{"formula": "initially bare Mo(211), after adsorbing 12.4 N per nm²", "case": "0.97 nm² cell", "xc": "r²SCAN+rVV10", "remark": "a rebuilt layer, which a real surface needn't reach; from a provisional projection; r2SCAN+rVV10's magnetism here may be an artefact", "arithmetic mean of the N-Mo ICOHP over added N atoms bonded to 3 Mo [eV]": -5.41, "mean BO(N–Mo) by ICOBI, added N bonded to 3 Mo": 0.84}